Computed values

According to hybrid DFT (HSE06), AuCu2I2Br2 (No. 35) has a density of electronic states g(E) within roughly 0.4 eV on either side of the Fermi level of 0.549 states/eV per atom. According to DFT (r2SCAN), cubic Ti2C has a density of electronic states g(E) within roughly 0.4 eV on either side of the Fermi level of 0.499 states/eV per atom.